First-principles data

r2SCAN gives HfTiCN (#160) a calculated density of 9.55 g/cm³, a signed distance to the hull of all other phases (positive above) of 52 meV/atom, a cohesion energy of 7.37 eV atom⁻¹ and an electronic DOS g(E_F) of 0.30 per eV per atom.

r2SCAN+rVV10 predicts that Ni2HfSb (P63/mmc) has a calculated density of 11.27 g/cm³, a signed distance to the hull of all other phases (positive above) of 32 meV/atom, a cohesion energy of 5.38 eV atom⁻¹ and an electronic DOS g(E_F) of 0.66 per eV per atom.